Calculated properties

HISS+SOC gives the (11$\bar{2}$0) surface plane of Ba-Ag-Zn compound BaAgZn$_{2}$ (R$\bar{3}$m) (film thickness 4.5 Å) a theoretical band gap E$_{g}$ of 0.00 eV.
DD-PBE0 gives neutral interstitial Cu (Cu$_{\mathrm{i}}$) in potassium rhodium oxide (K$_{4}$RhO$_{5}$) (I4) (30-atom supercell) (remark: doubtful) a theoretical largest gap near E$_{F}$ of 1.603 eV.
WC gives CaZnSi$_{2}$N$_{4}$ (I$\bar{4}$) (remark: doubtful) a harmonic mean of the directional hole effective masses of 3.192 m₀.
PBEsol gives a (001) surface slab of zirconium niobium carbide (Zr$_{4}$NbC$_{4}$) (thickness ≈ 9 Å, indices referred to the ordered cell, B substituted for the outermost C) a ⟨d$_{NN}$⟩ of 2.234 Å, an out-of-plane distance between the outermost atoms of 7.204 Å and a separation between a replacement atom and the closest atom in the rest of the thin film of 2.215 Å.
r2SCAN gives Cs2AgAuCl2F4 (Fmmm) a mean atomic volume of 23.0 Å3/atom.
HSE06 predicts that a neutral P interstitial (P$_{\mathrm{i}}$) in Sr$_{2}$Pt$_{6}$BP (R$\bar{3}$m) (30 atoms per supercell, pure elements as reference) (remark: doubtful: it includes the strain energy of another functional's geometry) has a ΔE$_{f}$ of 0.52 eV.
PBEsol predicts that tantalum antimonide (Ta$_{5}$Sb$_{4}$) (I4/m) has a DOS within ~0.4 eV of E$_{F}$ of 0.388 states/eV per atom.
PET-OMat-S (machine-learned potential) gives the V-Zn-Ga compound VZn$_{2}$Ga (P4/mmm) an elastic stiffness coefficient c$_{44}$ of 74.47 GPa, a Poisson's ratio (Hill) of 0.259, a longitudinal wave velocity of the polycrystalline aggregate of 5.206 km/s, a transverse wave speed c$_{T}$ in a polycrystalline solid of 2.971 km/s and a Debye temperature from elastic constants of 405.8 K.
r2SCAN predicts that InGa$_{6}$PN$_{3}$Sb$_{3}$ (Cm) has a volumetric mass density of 6.044 g cm⁻³, a ⟨d$_{NN}$⟩ of 2.173 Å, an a-axis lattice constant of 13.50 Å, a lattice constant b of 3.517 Å, a lattice parameter c of 11.28 Å and a conventional-cell β of 94.81 degrees.
HSE06 predicts that Sn replacing Pd (Sn$_{\mathrm{Pd}}$) in Ta-Pd compound TaPd$_{2}$ (Immm) (1/18 substitution) (remark: doubtful: it includes the strain energy of another functional's geometry) has a substitution energy of 0.51 eV.
MACE-MPA-0 (machine-learned potential) predicts that a neutral Ta antisite on the Nb site (Ta$_{\mathrm{Nb}}$) (site 4 of 5) in Ta-Nb-Rh compound TaNb$_{14}$Rh (P4/mmm) (32 atoms per supercell, pure elements as reference) has a ΔE$_{f}$ of 0.07 eV.
PBEsol predicts that a neutral Hg-on-Sn antisite in HgSnS (P-1) (36-atom cell, from the pure elements) has a ΔE$_{f}$ of 0.59 eV.